{"compound": "Ta₄NbVN₆", "space_group": "P6̄", "method": "r2SCAN", "unit-cell edge length a [Å]": 5.164, "cell parameter along the c axis [Å]": 5.738}
{"compound": "Sc6FeZn5", "space_group": "Immm", "system": "(001) surface, 6.9 Å film", "method": "r2SCAN", "DOS within ~0.2 eV of E_F [states/eV per atom]": 0.750}